DFT results

| Compound | Case | Method | Remark | C_Q (e²qQ/h) of ⁷¹Ga [MHz] | EFG tensor asymmetry |
|---|---|---|---|---|---|
| amorphous Ga-Zn oxide (Ga:Zn = 5:1) | Ga atom (bonded to 4 O; 3.55 Å from the defect) at an O vacancy holding one H (charge -1; as H on metal; the missing O was bonded to 3 Ga; nearest metals Ga at 1.6 Å, Ga at 1.7 Å, Ga at 2.1 Å, Ga at 3.2 Å and Ga at 3.6 Å) | DFT-r2SCAN | such values missed their lab check; a learned potential made the glass; metals trap two of the electrons | 17.4 | 0.84 |
| amorphous Ga-Zn oxide (Ga:Zn = 2:1) | Ga atom (with a share of the trapped electrons; neighbours O at 1.89, 1.91 and 1.92 Å; nearest metal Ga at 2.55 Å; 1.58 Å from the defect) at an O vacancy holding one H (charge -1; as H on metal; the missing O was bonded to 3 Ga; nearest metals Ga at 1.6 Å, Ga at 1.7 Å, Ga at 2.2 Å, Zn at 3.3 Å and Ga at 3.5 Å) | DFT-r2SCAN | such values missed their lab check; a learned potential made the glass; metals trap two of the electrons | -20.7 | 0.41 |